Compound, System, Method, Remark, Quadrupole coupling eQVzz/h of ⁷⁵As [MHz]
GaAs, "pair made of an As-on-Ga antisite and a Ga-on-As antisite (AsGa–GaAs), charge +1, spin 1/2, about Cs symmetry, nucleus: As with 4 Ga at 2.45 to 2.46 Å, 8.0 Å from the atom with the most spin, mean of 2 alike", DD-PBE0 on HSE06 geometries, "probably depends on the cell's size; sensitive to the k-mesh; rough, as it's sensitive to the k-mesh", -8.51